DFT results

Within HSE06-D3(BJ)//r2SCAN+rVV10, the etch step (*Si)(*SiH)2Si(OH) + H2O2(g) → (*SiH)2Si(OH)2 + *Si(OH) (H2O2 breaking the Si-Si back bond) on slab of Si(110) whose top-layer atoms are each capped with one H (in-plane cell area of 1.25 nm²) (remark: not checked against measurements) is found to have a relative energy of the product (separated reactants = 0) of -4.55 eV.

The reaction Si-N + NH3 → Si-NH2 + H-N of one molecule with one Si-N bond in amorphous Si3N4 (at one 1.74 Å bond picked as typical, with the attacked Si bonded to 4 N, and the leaving N to 3 Si at angles of 118° and 124° to the bond) was studied in PBE0-D3(BJ) on r2SCAN+rVV10 geometries (remark: the same calculation in r2SCAN+rVV10 missed its lab check on reaction energies; a learned potential made the glass; other bonds change too; the attacked bond doesn't fully break), where its reaction energy relative to the gas-phase molecule and the pristine glass (negative = exothermic) equals 2.11 eV.

The reaction Hf-O + NH3 → Hf-NH2 + H-O of one molecule with one Hf-O bond in amorphous HfSiO4 (at one 1.97 Å bond picked for a low transition state and for a low product, with the attacked Hf bonded to 6 O, and the leaving O to 2 Hf at an angle of 107° to the bond) was studied in PBE0-D3(BJ) on r2SCAN+rVV10 geometries (remark: the same calculation in r2SCAN+rVV10 missed its lab check on reaction energies; a learned potential made the glass; other bonds change too; the search is unsure in glasses with a metal; the attacked bond doesn't fully break), where its reaction energy relative to the gas-phase molecule and the pristine glass (negative = exothermic) equals -1.10 eV.

The reaction Ti(NMe2)4 → C8H23N4Ti* + H* (by C-H scission; Ti(NMe2)4 = tetrakis(dimethylamido)titanium) at a full inhibitor layer of (dimethylamino)trimethylsilane (bound by SiMe3(NMe2) → SiC5H14N* + ½ H2; 1.9 per nm²), less one molecule per cell, on bare Ru(0001) surface (supercell area of 1.57 nm²) was studied in r2SCAN+rVV10 (remark: not checked against measurements; the inhibitors move aside, over an unknown barrier), where its final-state energy with products adsorbed, relative to reactants at infinite separation equals -3.36 eV.

Within rev-vdW-DF2//r2SCAN+rVV10, the reaction WOCl4 → WOCl3* + Cl* on pristine (100) surface of TiN (supercell area of 1.16 nm²) (remark: not checked against measurements) is found to have a final-state energy with products adsorbed, relative to reactants at infinite separation of -4.43 eV.

the reaction SiHI2* → SiI2* + H* on Ni/Si-terminated NiSi(111) was studied in r2SCAN+rVV10//rev-vdW-DF2 (remark: not checked against measurements; the surface itself rearranges; a bond is so stretched that an adsorbate may be little more than its pieces), where its reaction energy with each species adsorbed separately equals -0.96 eV.

The reaction O-H* + GaMe3 → O-GaMe2* + CH4 (GaMe3 = trimethylgallium) on amorphous SiO₂ with 4.1×10¹⁴ OH/cm² (supercell area of 1.45 nm²) was studied in optB88-vdW//r2SCAN+rVV10 (remark: not checked against measurements; one patch of a glass that a learned potential made; the slab has a lower form), where its final-state energy with products adsorbed, relative to reactants at infinite separation equals -1.84 eV, its ΔE_rxn (separated reactants → separated products) equals -1.73 eV and its energy cost of desorbing the volatile by-product equals 0.11 eV.

Within RPBE//rev-vdW-DF2, the reaction CHNC* → CH* + CN* on Ir(111) (remark: not checked against measurements) is found to have a reaction energy with each species adsorbed separately of -0.58 eV.

The reaction Hf(NMe2)4 → C8H23HfN4* + H* (by C-H scission; Hf(NMe2)4 = tetrakis(dimethylamido)hafnium) at a full inhibitor layer of methanethiol (bound by MeSH → CH3S* + ½ H2; 6.1 per nm²), less one molecule per cell, on bare Cu(111) surface (supercell area of 1.48 nm²) was studied in rev-vdW-DF2//r2SCAN+rVV10 (remark: not checked against measurements; a product has no bond to the surface, and might desorb; the inhibitors move aside, over an unknown barrier), where its final-state energy with products adsorbed, relative to reactants at infinite separation equals 0.16 eV.

SiH₂Br* dissociation into SiHBr* and H* on the Si-terminated C49-TiSi₂(021) surface (a < c < b) was studied in rev-vdW-DF2 (remark: not checked against measurements), where its reaction energy with each species adsorbed separately equals -0.17 eV.

Within optB88-vdW//rev-vdW-DF2, the surface reaction CCHCHCHCCHCH₂CO_ads → CCHCHCHCCCH₂CO_ads + H_ads on single-crystal Rh(211) (remark: not checked against measurements) is found to have a reaction energy with each species adsorbed separately of -0.02 eV.

Within optB88-vdW//rev-vdW-DF2, the surface reaction CHOH_ads → CH_ads + OH_ads on Mo₃Si(110), Si termination (remark: not checked against measurements) is found to have a reaction energy with each species adsorbed separately of -0.98 eV.